DFT results

formula	space group	theory	net magnetization [μB per atom]
URu₃C	Pm3̄m, No. 221	r2SCAN+rVV10	0.23